Q: What does MS0 give for the (001) surface plane of monoclinic ordered InP₀.₅Sb₀.₅ (space group P2₁/m, monoclinic) (10.8 Å film) (remark: doubtful: it includes the strain energy of another functional's geometry)?
A: The specific surface energy is 0.27 J/m².

Task: estimate the PET-OMAD-S (machine-learned potential) result for the (010) surface plane of monoclinic Sc₄BBrCl₄ (space group C2/m, monoclinic) (3.6 Å film).
Answer: specific surface energy 0.82 J/m²

Task: estimate the r2SCAN result for the (010) surface plane of monoclinic Mg₂HfZr₃N₆ (space group C2/m, monoclinic) (4.8 Å film).
Answer: specific surface energy 2.62 J/m²

Q: What does PBEsol give for the (110) surface of Zr4FeCu3 (space group P4/mmm) (11.3 Å film)?
A: The specific surface energy is 1.78 J/m².

Task: estimate the EAM (force field) result for the (101) surface of Au4Cu (space group I4/mmm) (5.7 Å film).
Answer: specific surface energy 1.27 J/m²
In the lab, Cu0.2Au0.8 (alloy) shows a mean surface energy of 1.14 J/m² (1123 K).

Q: What does PET-OMat-S (machine-learned potential) give for the (010) surface plane of monoclinic ordered AlP₀.₆As₀.₄ (space group Cm, monoclinic) (3.9 Å film)?
A: The specific surface energy is 0.64 J/m².

Task: estimate the BEEF-vdW result for the (11-20) surface of SrMgAgZn (space group R3m) (7.0 Å film) (remark: doubtful: it includes the strain energy of another functional's geometry).
Answer: specific surface energy 0.61 J/m²

Q: What does PBEsol give for the (110) surface plane of tetragonal MnPd₃Al₄ (space group P4/mmm, tetragonal) (6.3 Å film)?
A: The specific surface energy is 1.55 J/m².

Q: What does AM05 give for the (100) surface plane of monoclinic RhAg₂F₈ (space group C2/m, monoclinic) (9.6 Å film) (remark: doubtful: it includes the strain energy of another functional's geometry)?
A: The specific surface energy is 0.18 J/m².

Q: What does PBEsol give for the (010) surface of MgNiSi (space group Pnma) (5.9 Å film)?
A: The specific surface energy is 1.52 J/m².

Task: estimate the N12-SX result for the (110) surface plane of cubic BaMg₃ (space group Fm3̄m, cubic) (22.0 Å film) (remark: doubtful: it includes the strain energy of another functional's geometry).
Answer: specific surface energy 0.63 J/m²

Task: estimate the r²SCAN+SOC result for the (100) surface of Mg2Pd (space group I4/mcm) (9.5 Å film) (remark: doubtful: it includes the strain energy of another functional's geometry).
Answer: specific surface energy 1.30 J/m²

Task: estimate the r2SCAN result for the (010) surface plane of orthorhombic ScCuGa₂ (space group Cmcm, orthorhombic) (9.6 Å film).
Answer: specific surface energy 1.24 J/m²

Task: estimate the r2SCAN result for the (101̄0) surface plane of hexagonal WCo₅ (space group P6̄2m, hexagonal) (15.1 Å film) (remark: doubtful).
Answer: specific surface energy 2.69 J/m²

Q: What does PBEsol give for the (010) surface of CdZn3S3Te (space group Cm) (4.0 Å film)?
A: The specific surface energy is 0.22 J/m².

Task: estimate the optB86b-vdW result for the (100) surface plane of tetragonal CoAlGe (space group P4/nmm, tetragonal) (7.8 Å film) (remark: doubtful: it includes the strain energy of another functional's geometry).
Answer: specific surface energy 1.59 J/m²